TaNb2N5 [Cmcm, No. 63], (110) surface, against: water | band alignment in G0W0 (on r²SCAN's bands) | conduction-band margin for H₂ generation at pH 7 from one-shot GW -0.80 eV | OER overpotential χ(O₂) supplied by the G₀W₀ valence band edge at pH 7 1.15 eV | lower of the HER and OER driving forces at pH 7 (G0W0) -0.80 eV